First-principles data

PET-OMat-S (machine-learned potential) gives CoPdZrSi₂ (F222, No. 22) a Hill-averaged shear modulus GH of 72.86 GPa, a Young's modulus (Voigt–Reuss–Hill average) of 190.7 GPa, an alloy formation enthalpy from the I4/mmm parent compounds Co₂ZrSi₂ and Pd₂ZrSi₂ of 55.00 meV atom⁻¹, a Hill-averaged Poisson ratio of 0.308, a vL (polycrystal) of 6.120 km s⁻¹ and a transverse sound velocity vt of the polycrystalline aggregate of 3.222 km s⁻¹.

HSE06 gives Cs2ZnSnTeSe3 (Cm) a Hill-averaged shear modulus GH of 9.40 GPa, a Young's modulus (Voigt–Reuss–Hill average) of 23.91 GPa, an alloy formation enthalpy from the I-42m parent compounds Cs₂ZnSnTe₄ and Cs₂ZnSnSe₄ of 7.938 meV atom⁻¹, a Hill-averaged Poisson ratio of 0.272, a vL (polycrystal) of 2.493 km s⁻¹ and a transverse sound velocity vt of the polycrystalline aggregate of 1.394 km s⁻¹.

GAM predicts that Ca₂PoTe (P4/mmm, No. 123) has a Hill-averaged shear modulus GH of 19.05 GPa, a Young's modulus (Voigt–Reuss–Hill average) of 47.18 GPa, an alloy formation enthalpy from the Fm-3m parent compounds CaPo and CaTe of 8.396 meV atom⁻¹, a Hill-averaged Poisson ratio of 0.238, a vL (polycrystal) of 3.396 km s⁻¹ and a transverse sound velocity vt of the polycrystalline aggregate of 1.991 km s⁻¹.

MACE-MPA-0 (machine-learned potential) predicts that Zr₅SeS₃ (Cm, No. 8) has a Hill-averaged shear modulus GH of 34.19 GPa, a Young's modulus (Voigt–Reuss–Hill average) of 89.92 GPa, an ω_max(Γ) of the simulation cell of 275.9 cm-1, an alloy formation enthalpy from the I4/m parent compounds Zr₅Se₄ and Zr₅S₄ of 7.482 meV atom⁻¹, a Hill-averaged Poisson ratio of 0.315 and a vL (polycrystal) of 4.771 km s⁻¹.

PET-MAD-S 1.6 (machine-learned potential) gives Y2Au2ZnHg2 (Cm) a Hill-averaged shear modulus GH of 25.25 GPa, a Young's modulus (Voigt–Reuss–Hill average) of 68.61 GPa, an ω_max(Γ) of the simulation cell of 179.2 cm-1, an alloy formation enthalpy from the C2/m parent compounds Y₂Au₂Zn₃ and Y₂Au₂Hg₃ of 0.375 meV atom⁻¹, a Hill-averaged Poisson ratio of 0.358 and a vL (polycrystal) of 3.172 km s⁻¹.

r²SCAN gives Na₃FeSiCO₇ (P2₁/m, No. 11) (remark: not the ground state) a Hill-averaged shear modulus GH of 24.70 GPa, a Young's modulus (Voigt–Reuss–Hill average) of 66.95 GPa, a maximum site-projected spin moment of 4.009 Bohr magnetons, a Hill-averaged Poisson ratio of 0.355, a vL (polycrystal) of 5.982 km s⁻¹ and a transverse sound velocity vt of the polycrystalline aggregate of 2.834 km s⁻¹.

PET-OMat-S (machine-learned potential) gives ScIrCoIn (F-43m, No. 216) a Hill-averaged shear modulus GH of 63.18 GPa, a Young's modulus (Voigt–Reuss–Hill average) of 166.6 GPa, a C11 of 211.8 GPa, a C12 of 123.5 GPa, a C44 of 80.30 GPa and a Hill-averaged Poisson ratio of 0.319.

r²SCAN predicts that LiRhS₂ (P-3m1, No. 164) has a Hill-averaged shear modulus GH of 42.45 GPa, a Young's modulus (Voigt–Reuss–Hill average) of 107.4 GPa, a C11 of 180.8 GPa, a C12 of 59.83 GPa, a C13 of 40.40 GPa and a C33 of 90.56 GPa.

PET-OMat-S (machine-learned potential) gives Co₃SiGe₂ (P-3m1, No. 164) a Hill-averaged shear modulus GH of 22.38 GPa, a Young's modulus (Voigt–Reuss–Hill average) of 64.15 GPa, an ω_max(Γ) of the simulation cell of 269.4 cm-1, an alloy formation enthalpy from the Pm-3m parent compounds CoSi and CoGe of 26.42 meV atom⁻¹, a Hill-averaged Poisson ratio of 0.433 and a vL (polycrystal) of 4.838 km s⁻¹.

PET-OMAD-S (machine-learned potential) gives Ti₂V₂N (P4/mmm, No. 123) a Hill-averaged shear modulus GH of 76.21 GPa, a Young's modulus (Voigt–Reuss–Hill average) of 201.5 GPa, a Hill-averaged Poisson ratio of 0.322, a vL (polycrystal) of 7.292 km s⁻¹, a transverse sound velocity vt of the polycrystalline aggregate of 3.734 km s⁻¹ and a Debye temperature from elastic constants of 531.5 K.

SevenNet-l3i5 (machine-learned potential) gives VCr₄Al (P4/mmm, No. 123) a Hill-averaged shear modulus GH of 46.25 GPa, a Young's modulus (Voigt–Reuss–Hill average) of 128.2 GPa, a C11 of 232.8 GPa, a C12 of 152.9 GPa, a C13 of 158.1 GPa and a C33 of 288.2 GPa.

PBEsol predicts that CsAsS₃ (Immm, No. 71) has a Hill-averaged shear modulus GH of 4.26 GPa, a Young's modulus (Voigt–Reuss–Hill average) of 11.01 GPa, an ω_max(Γ) of the simulation cell of 477.8 cm-1, a Hill-averaged Poisson ratio of 0.293, a vL (polycrystal) of 2.087 km s⁻¹ and a transverse sound velocity vt of the polycrystalline aggregate of 1.129 km s⁻¹.

PET-OMat-S (machine-learned potential) gives ScFe₄Ga₄Al₄ (I4/mmm, No. 139) a Hill-averaged shear modulus GH of 72.22 GPa, a Young's modulus (Voigt–Reuss–Hill average) of 180.5 GPa, a C11 of 227.7 GPa, a C12 of 72.66 GPa, a C13 of 57.91 GPa and a C33 of 251.1 GPa.

MACE-MPA-0 (machine-learned potential) predicts that MgCu2SiS2Te2 (Fmm2) has a Hill-averaged shear modulus GH of 18.53 GPa, a Young's modulus (Voigt–Reuss–Hill average) of 49.51 GPa, an ω_max(Γ) of the simulation cell of 392.6 cm-1, a Hill-averaged Poisson ratio of 0.336, a vL (polycrystal) of 4.118 km s⁻¹ and a transverse sound velocity vt of the polycrystalline aggregate of 2.046 km s⁻¹.

MACE-MPA-0 (machine-learned potential) predicts that Co₃Ag₂Cu₂ (R3m, No. 160) has a Hill-averaged shear modulus GH of 49.78 GPa, a Young's modulus (Voigt–Reuss–Hill average) of 132.6 GPa, a C11 of 235.0 GPa, a C12 of 113.4 GPa, a C13 of 71.75 GPa and a C33 of 210.2 GPa.

PET-OMat-S (machine-learned potential) predicts that ScRu₄Sn₃ (I4/mmm, No. 139) has a Hill-averaged shear modulus GH of 85.78 GPa, a Young's modulus (Voigt–Reuss–Hill average) of 220.8 GPa, a C11 of 288.7 GPa, a C12 of 126.0 GPa, a C13 of 103.7 GPa and a C33 of 308.1 GPa.

PET-OMat-S (machine-learned potential) predicts that SrNi₄Cu₈ (I4/mmm, No. 139) has a Hill-averaged shear modulus GH of 44.75 GPa, a Young's modulus (Voigt–Reuss–Hill average) of 118.9 GPa, a C11 of 213.4 GPa, a C12 of 40.00 GPa, a C13 of 84.48 GPa and a C33 of 202.3 GPa.

PET-OMAD-S (machine-learned potential) gives SrCaScAgTe₄ (P2/m, No. 10) a Hill-averaged shear modulus GH of 21.95 GPa, a Young's modulus (Voigt–Reuss–Hill average) of 56.65 GPa, an ω_max(Γ) of the simulation cell of 226.1 cm-1, a Hill-averaged Poisson ratio of 0.290, a vL (polycrystal) of 3.640 km s⁻¹ and a transverse sound velocity vt of the polycrystalline aggregate of 1.978 km s⁻¹.

PBEsol predicts that SrMg₂O₃ (Immm, No. 71) has a Hill-averaged shear modulus GH of 72.84 GPa, a Young's modulus (Voigt–Reuss–Hill average) of 181.8 GPa, a Hill-averaged Poisson ratio of 0.248, a vL (polycrystal) of 7.199 km s⁻¹, a transverse sound velocity vt of the polycrystalline aggregate of 4.169 km s⁻¹ and a Debye temperature from elastic constants of 599.0 K.

PET-OMat-S (machine-learned potential) predicts that Cr2Ni5Rh (I4/mmm) has a Hill-averaged shear modulus GH of 103.0 GPa, a Young's modulus (Voigt–Reuss–Hill average) of 262.8 GPa, an ω_max(Γ) of the simulation cell of 292.0 cm-1, a Hill-averaged Poisson ratio of 0.275, a vL (polycrystal) of 6.085 km s⁻¹ and a transverse sound velocity vt of the polycrystalline aggregate of 3.388 km s⁻¹.

PET-OMAD-S (machine-learned potential) gives BaSr₃Pd (I4mm, No. 107) a Hill-averaged shear modulus GH of 9.82 GPa, a Young's modulus (Voigt–Reuss–Hill average) of 23.93 GPa, a C11 of 35.72 GPa, a C12 of 9.40 GPa, a C13 of 5.53 GPa and a C33 of 20.67 GPa.

PET-MAD-S 1.6 (machine-learned potential) predicts that Zr3Ir2AuAl3 (P-62m) has a Hill-averaged shear modulus GH of 67.17 GPa, a Young's modulus (Voigt–Reuss–Hill average) of 175.7 GPa, a C11 of 256.3 GPa, a C12 of 87.62 GPa, a C13 of 134.6 GPa and a C33 of 162.9 GPa.

PBEsol predicts that RaBe₂P₂ (I4/mmm, No. 139) has a Hill-averaged shear modulus GH of 53.43 GPa, a Young's modulus (Voigt–Reuss–Hill average) of 128.1 GPa, a C11 of 160.3 GPa, a C12 of 17.02 GPa and a C13 of 40.58 GPa.

PET-OMAD-S (machine-learned potential) gives MgHgS₂ (Pmn2₁, No. 31) a Hill-averaged shear modulus GH of 16.02 GPa, a Young's modulus (Voigt–Reuss–Hill average) of 43.92 GPa, an ω_max(Γ) of the simulation cell of 345.6 cm-1, a Hill-averaged Poisson ratio of 0.371, a vL (polycrystal) of 3.933 km s⁻¹ and a transverse sound velocity vt of the polycrystalline aggregate of 1.783 km s⁻¹.

PET-OMat-S (machine-learned potential) predicts that TaWCo₄ (P6₃mc, No. 186) has a Hill-averaged shear modulus GH of 100.8 GPa, a Young's modulus (Voigt–Reuss–Hill average) of 263.5 GPa, a C11 of 394.6 GPa, a C12 of 151.3 GPa, a C13 of 143.7 GPa and a C33 of 373.7 GPa.

PBEsol gives Ba₄S₃O (P-43m, No. 215) a Hill-averaged shear modulus GH of 4.29 GPa, a Young's modulus (Voigt–Reuss–Hill average) of 12.38 GPa, an ω_max(Γ) of the simulation cell of 282.2 cm-1, an alloy formation enthalpy from the F-43m parent compounds BaO and BaS of 24.82 meV atom⁻¹, a Hill-averaged Poisson ratio of 0.441 and a vL (polycrystal) of 3.308 km s⁻¹.

SevenNet-0 (machine-learned potential) predicts that TaMoRu₅Co (I4mm, No. 107) has a Hill-averaged shear modulus GH of 35.99 GPa, a Young's modulus (Voigt–Reuss–Hill average) of 103.2 GPa, an ω_max(Γ) of the simulation cell of 209.3 cm-1, an alloy formation enthalpy from the P4/mmm parent compounds Ta₂Ru₅Co and Mo₂Ru₅Co of 14.17 meV atom⁻¹, a Hill-averaged Poisson ratio of 0.434 and a vL (polycrystal) of 5.028 km s⁻¹.

SevenNet-0 (machine-learned potential) predicts that CaY₂AlO (P4/mmm, No. 123) has a Hill-averaged shear modulus GH of 37.38 GPa, a Young's modulus (Voigt–Reuss–Hill average) of 97.59 GPa, a C11 of 143.4 GPa, a C12 of 69.45 GPa, a C13 of 47.49 GPa and a C33 of 139.2 GPa.

rigid-ion Morse (force field) gives Al₄ZrSiO₁₀ (Amm2, No. 38) a Hill-averaged shear modulus GH of 67.01 GPa, a Young's modulus (Voigt–Reuss–Hill average) of 181.7 GPa, an ω_max(Γ) of the simulation cell of 1062 cm-1, a Hill-averaged Poisson ratio of 0.356, a vL (polycrystal) of 8.739 km s⁻¹ and a transverse sound velocity vt of the polycrystalline aggregate of 4.132 km s⁻¹.

PET-OMat-S (machine-learned potential) predicts that MnPt5Ni6 (Cmmm) has a Hill-averaged shear modulus GH of 83.07 GPa, a Young's modulus (Voigt–Reuss–Hill average) of 213.0 GPa, a Hill-averaged Poisson ratio of 0.282, a vL (polycrystal) of 4.327 km s⁻¹, a transverse sound velocity vt of the polycrystalline aggregate of 2.384 km s⁻¹ and a Debye temperature from elastic constants of 335.6 K.

MACE-MPA-0 (machine-learned potential) predicts that Pd₆SiSb₂ (P-62m, No. 189) has a Hill-averaged shear modulus GH of 32.08 GPa, a Young's modulus (Voigt–Reuss–Hill average) of 89.08 GPa, a C11 of 196.1 GPa, a C12 of 121.5 GPa, a C13 of 115.7 GPa and a C33 of 135.6 GPa.

rigid-ion Morse (force field) gives MgZnO2 (Pmmn) a Hill-averaged shear modulus GH of 106.8 GPa, a Young's modulus (Voigt–Reuss–Hill average) of 267.3 GPa, a Hill-averaged Poisson ratio of 0.251, a vL (polycrystal) of 7.685 km s⁻¹, a transverse sound velocity vt of the polycrystalline aggregate of 4.432 km s⁻¹ and a Debye temperature from elastic constants of 697.0 K.